First-principles data

Formula; Symmetry; System; Functional; Result
HfZrCdC; C2/m; 2 + 2 superlattice; r2SCAN; "mean distance from Zr to its 2 nearest neighbours 2.276 Å; mean distance from Hf to its 2 nearest neighbours 2.259 Å"
PtMg3; Pm-3m, cubic; -; EAM (force field); "Poisson's ratio (Hill average) 0.333; longitudinal speed of sound in a polycrystal 4.019 km/s; transverse speed of sound in a polycrystal 2.014 km/s; elastic Debye temperature 248.0 K"